Calculated properties

We ran r2SCAN+rVV10 on actinium iodide (AcI₃) in P6₃/m and found that its change of the mean refractive index with pressure is 38.14 10⁻³ per GPa, its largest stress-optic coefficient is 8.75 per TPa, its largest acousto-optic figure of merit for longitudinal sound is 49.7 10⁻¹⁵ s³/kg and its largest Brillouin figure n⁷p²/ρv is 508.1 10⁻⁹ m² s/kg.
When rock salt rubidium iodide in Fm3̄m is calculated with r2SCAN+rVV10, the change of the mean refractive index with pressure is 35.53 10⁻³ per GPa, the largest stress-optic coefficient is 21.74 per TPa and the largest acousto-optic figure of merit for longitudinal sound is 28.8 10⁻¹⁵ s³/kg.
When Rb₂TeSe₂ in Cmc2₁ is calculated with r2SCAN+rVV10, the change of the mean refractive index with pressure is 152.75 10⁻³ per GPa, the largest stress-optic coefficient is 151.39 per TPa, the largest acousto-optic figure of merit for longitudinal sound is 857.2 10⁻¹⁵ s³/kg and the largest Brillouin figure n⁷p²/ρv is 18856.7 10⁻⁹ m² s/kg.
We ran r2SCAN+rVV10 on potassium tribromide (KBr₃) in Pbca and found that its change of the mean refractive index with pressure is 83.30 10⁻³ per GPa, its largest acousto-optic figure of merit for longitudinal sound is 269.9 10⁻¹⁵ s³/kg and its largest Brillouin figure n⁷p²/ρv is 2339.5 10⁻⁹ m² s/kg.
We ran r2SCAN+rVV10 on Tl₄SiS₄ in Cc and found that its change of the mean refractive index with pressure is 94.45 10⁻³ per GPa, its largest stress-optic coefficient is 85.82 per TPa, its largest acousto-optic figure of merit for longitudinal sound is 452.4 10⁻¹⁵ s³/kg and its largest Brillouin figure n⁷p²/ρv is 3342.9 10⁻⁹ m² s/kg.
We ran r2SCAN+rVV10 on NaCl-type barium sulfide and found that its change of the mean refractive index with pressure is 10.92 10⁻³ per GPa, its largest stress-optic coefficient is 13.9 per TPa, its largest acousto-optic figure of merit for longitudinal sound is 8.98 10⁻¹⁵ s³/kg and its largest Brillouin figure n⁷p²/ρv is 347.1 10⁻⁹ m² s/kg.
When barium cadmium pyrophosphate (BaCdP₂O₇) in P1̄ is calculated with r2SCAN+rVV10, the change of the mean refractive index with pressure is 4.77 10⁻³ per GPa, the largest stress-optic coefficient is 5.2 per TPa, the largest acousto-optic figure of merit for longitudinal sound is 2.18 10⁻¹⁵ s³/kg and the largest Brillouin figure n⁷p²/ρv is 74.6 10⁻⁹ m² s/kg.
We ran r²SCAN on chalcopyrite lithium indium telluride and found that its change of the mean refractive index with pressure is 17.43 10⁻³ per GPa, its largest stress-optic coefficient is 39.42 per TPa, its largest acousto-optic figure of merit for longitudinal sound is 26.15 10⁻¹⁵ s³/kg and its largest Brillouin figure n⁷p²/ρv is 483.4 10⁻⁹ m² s/kg.